Calculations on interstitial B in zinc-blende InP (F-43m) (in the growth that favours it most, with chemical potentials relative to the elements of -0.28 eV for B) with r²SCAN+rVV10 with HSE06 band edges (remark: a lower state may be missing; not checked against measurements) yield a formation energy with Fermi level at valence band top (charge +3) of 2.25 eV, a formation energy with Fermi level at valence band top (charge +2) of 2.79 eV, a formation energy with Fermi level at valence band top (charge +1) of 2.93 eV, a formation energy with Fermi level at valence band top (charge 0) of 4.23 eV, a formation energy with Fermi level at valence band top (charge -1) of 5.71 eV and a formation energy with Fermi level at valence band top (charge -2) of 7.58 eV.
Calculations on the reaction HfCpCl3 → HfCl3* + C5H5* (HfCpCl3 = trichloro(cyclopentadienyl)hafnium) at a full inhibitor layer of aniline (bound by aniline → C6H6N* + ½ H2; 5.4 per nm²) on clean Cu(111) (1.48 nm² cell, gas at 10 Pa) with transition-state theory on rev-vdW-DF2//r²SCAN+rVV10 (remark: not checked against measurements; a surface atom is drawn up, over an unknown barrier; from a constrained structure, not a true saddle; the final products' energy is unknown; with estimated vibrations) yield a log10 of the net rate per site in s⁻¹, ignoring competing reactions (150 °C) of -35.7, a log10 of the net rate per site in s⁻¹, ignoring competing reactions (250 °C) of -29.1 and a log10 of the net rate per site in s⁻¹, ignoring competing reactions (350 °C) of -24.6.
Calculations on NH<sub>2</sub> on F-precovered Mo(110) (10.7 F/nm²) (1.12 nm² cell) with rev-vdW-DF2 (remark: the layer has a lower arrangement that the search missed) yield a net Bader charge on the adsorbate of -0.39 e, a work function change on adsorption of -0.34 eV and a highest harmonic wavenumber of the adsorbate of 3415 cm-1.
Calculations on P-doped Ge (Fd-3m, 3.4×10²⁰ cm⁻³, 0.781 at.% substitutional P) (periodic array of neutral dopants, at the undoped r2SCAN lattice, no spin-orbit coupling, conduction band edge taken at L) with HSE06 on r²SCAN geometries (remark: not checked against measurements; the sampled k-points may miss some valleys) yield a Fermi level above the conduction band edge (undoped host with as many electrons in jellium) of 0.295 eV.
With rev-vdW-DF2, we obtain for the reaction CH3CH2CH2CH* → CH3CH2CH2C* + H* on Si-terminated NbSi2(10-12) (remark: not checked against measurements) a reaction energy (each species adsorbed separately) of -0.21 eV.
Calculations on the yttrium–tantalum neutral-atom pair in isolation (lowest electronic state found) with scalar-relativistic r²SCAN yield an energy of the next electron configuration found above the lowest (0.35 Å apart) of 0.86 eV, an energy of the next electron configuration found above the lowest (0.9 Å apart) of 0.23 eV, an energy of the next electron configuration found above the lowest (1 Å apart) of 0.94 eV, an energy of the next electron configuration found above the lowest (1.1 Å apart) of 0.97 eV, an energy of the next electron configuration found above the lowest (1.2 Å apart) of 0.57 eV and an energy of the next electron configuration found above the lowest (1.4 Å apart) of 0.30 eV.
With r²SCAN-D4//ωB97X-D3(BJ), we obtain for the gas-phase dissociative electron attachment e⁻ + PdMe → Pd⁻ + CH3 (remark: not checked against measurements) a thermochemical threshold energy at 0 K of 1.32 eV.
With r²SCAN with HSE06 band edges + a polaron self-interaction correction, we obtain for phosphorus at an interstitial site in ferroelectric LN (R3c, rhombohedral) (remark: a lower state may be missing; such peaks were too low in GaN) an emission peak if radiative (hole capture at charge +2) of 3.64 eV.
With transition-state theory on HSE06-D3(BJ)//r²SCAN+rVV10, we obtain for methoxytrimethylsilane adsorbed on amorphous Si<sub>3</sub>N<sub>4</sub> film surface with NH<sub>2</sub> and NH site densities of 4.3 and 4.3 nm⁻², respectively (1.16 nm² cell, gas at 10 Pa) (remark: not checked against measurements; one patch of a glass that a learned potential made; the slab has a lower form) a log10 of the equilibrium fractional coverage by the intact molecule, ignoring reactions (250 °C) of -6.6.
With BEEF-vdW + harmonic transition-state theory on rescaled rev-vdW-DF2 geometries and vibrations, we obtain for inward transport of oxygen atoms at the (111)-oriented iridium surface (the most weakly bound atom of an adsorbed layer of 10.3 O atoms/nm² (6 per cell), with the others left on the surface, from its most stable site on the surface to that up to 2.15 Å deep) (remark: not checked against measurements; the saddle leads to a state with a displaced host atom) a log10 of the rate constant in s⁻¹ (200 °C) of -10.2, a log10 of the rate constant in s⁻¹ (300 °C) of -6.2 and a log10 of the rate constant in s⁻¹ (400 °C) of -3.3.
Calculations on γ-TiAl(110) (Al termination) with a CH<sub>3</sub>O adlayer (1.37 nm² cell) with rev-vdW-DF2 (remark: the surface itself rearranges; may be far too high, as forms that rebuild the surface were set aside) yield a work function (12.4 per nm²) of 2.15 eV and a mean Bader charge per adsorbate (12.4 per nm²) of -0.90 e.
With CCSD(T)//ωB97X-D3(BJ), we obtain for the dissociative attachment of a free electron to GaFCl (gas phase, products GaCl⁻ and F) (remark: not checked against measurements) a thermochemical threshold energy at 0 K of 2.88 eV.